First-principles data

Task: estimate the r²SCAN result for tetragonal Mo<sub>4</sub>WNb<sub>3</sub> in P4/mmm, #123.
Answer: 450 nm reflectance 58 %, 550 nm reflectance 53 %, 633 nm reflectance 57 % and 650 nm reflectance 59 %

Q: What does r²SCAN give for monoclinic Cr<sub>3</sub>Ta<sub>2</sub>B<sub>4</sub> in P2<sub>1</sub>/c, #14?
A: The 450 nm reflectance is 48 %, the 550 nm reflectance is 50 %, the 633 nm reflectance is 53 % and the 650 nm reflectance is 54 %.

Task: estimate the r²SCAN result for orthorhombic In<sub>4</sub>PtCa in Cmcm, #63.
Answer: 450 nm reflectance 63 %, 550 nm reflectance 66 %, 633 nm reflectance 66 % and 650 nm reflectance 66 %

Task: estimate the r²SCAN result for orthorhombic Al<sub>4</sub>GaAg<sub>5</sub>Ba<sub>2</sub> in Amm2, #38.
Answer: 450 nm reflectance 56 %, 550 nm reflectance 55 %, 633 nm reflectance 57 % and 650 nm reflectance 57 %

Task: estimate the r²SCAN result for orthorhombic IrRuNiTi in Pmmm, #47.
Answer: 450 nm reflectance 67 %, 550 nm reflectance 67 %, 633 nm reflectance 62 % and 650 nm reflectance 62 %

Q: What does r²SCAN give for hexagonal AlNi<sub>3</sub>Y<sub>2</sub> in P6<sub>3</sub>/mmc, #194?
A: The 450 nm reflectance is 55 %, the 550 nm reflectance is 59 %, the 633 nm reflectance is 63 % and the 650 nm reflectance is 62 %.

Q: What does r²SCAN give for tetragonal GaPd<sub>5</sub>La<sub>2</sub> in I4mm, #107?
A: The 450 nm reflectance is 42 %, the 550 nm reflectance is 48 %, the 633 nm reflectance is 51 % and the 650 nm reflectance is 51 %.

Task: estimate the r²SCAN result for B2 InY.
Answer: 450 nm reflectance 63 %, 550 nm reflectance 60 %, 633 nm reflectance 61 % and 650 nm reflectance 61 %

Q: What does r²SCAN give for orthorhombic Au<sub>6</sub>Cu<sub>5</sub>As in Immm, #71?
A: The 450 nm reflectance is 56 %, the 550 nm reflectance is 64 %, the 633 nm reflectance is 68 % and the 650 nm reflectance is 69 %.

Task: estimate the r²SCAN result for rhombohedral Al<sub>3</sub>FeHf<sub>2</sub> in R-3m, #166.
Answer: 450 nm reflectance 49 %, 550 nm reflectance 50 %, 633 nm reflectance 51 % and 650 nm reflectance 52 %

Task: estimate the r²SCAN result for cubic SnCuLa in F-43m, #216.
Answer: 450 nm reflectance 45 %, 550 nm reflectance 44 %, 633 nm reflectance 46 % and 650 nm reflectance 47 %

Q: What does r²SCAN give for tetragonal Co<sub>4</sub>Ba<sub>3</sub>Si<sub>16</sub> in I4/mmm, #139?
A: The 450 nm reflectance is 51 %, the 550 nm reflectance is 53 %, the 633 nm reflectance is 52 % and the 650 nm reflectance is 52 %.